## Zr(0001)/SrCaSi(001) interface
r2SCAN+rVV10 with HSE06 band edges results
remark: this method failed a lab check: a barrier's change between two metals on one substrate
Ec − EF at the interface: 0.363 eV
EF − Ev at the interface: 0.479 eV

## Co₂Al₉(101)/SmSI(0001) interface
r2SCAN+rVV10 with HSE06 band edges results
remark: this method failed a lab check: a barrier's change between two metals on one substrate; 4f levels left out
Ec − EF at the interface: 0.423 eV
EF − Ev at the interface: 2.75 eV

## 2D heterostructure GaS/WSi₂N₄
r2SCAN+rVV10 with HSE06 band edges results
remark: this method failed a lab check: barrier for holes
valence band offset (WSi₂N₄ relative to GaS): 1.13 eV

## P4/nmm ZrS(001) on Fm-3m LiCl(100), fit 2
r2SCAN+rVV10 with HSE06 band edges results
remark: this method failed a lab check: a barrier's change between two metals on one substrate
Ec − EF at the interface: 3.17 eV
EF − Ev at the interface: 4.73 eV